Computed values

Li2La2Co15 (space group R-3m) / r2SCAN / bulk modulus K 124 GPa
La3Zn2 (space group I4/mmm) / r2SCAN / enthalpy of formation -0.3 eV/atom
Sc<sub>4</sub>TiCo<sub>5</sub> (space group P4/mmm) / r2SCAN / total magnetic moment per atom 0.2 μ_B/atom
BaInBi (space group P3m1), (11-20) surface / r2SCAN (remark: on (11−20), C next to Ba, O to Ba and In) / final-state energy for CO<sub>2</sub> dissociation onto adjacent sites (r2SCAN) 0.06 eV
PbZrO<sub>3</sub> (space group Pbam), tin substitutional on oxygen (SnO) / the study of a defect (r2SCAN, along one configuration coordinate) / defect emission linewidth (FWHM) at room temperature 0.53 eV / defect electron-phonon coupling strength (Huang-Rhys S) 26.4
MnRuSb<sub>6</sub> (space group C2/m) / r2SCAN / bulk modulus K 74 GPa
Na2GeSe3 (space group P21/c) / the study of doping limits (r2SCAN+rVV10, against HSE06's band edges) / n-type doping limit below the CBM 0.82 eV / E<sub>pin</sub>(p-type) − E<sub>VBM</sub> 0.33 eV / lower of the n-type and p-type doping limits 0.33 eV
beta-InSe (space group P6<sub>3</sub>/mmc), chlorine interstitial defect (Cl<sub>i</sub>) / r2SCAN+rVV10, against HSE06's band edges / donor energy level below the bottom of the conduction band 0.06 eV / acceptor ionization energy 1.14 eV / energy separation between the deepest defect level and the nearest band edge 0.06 eV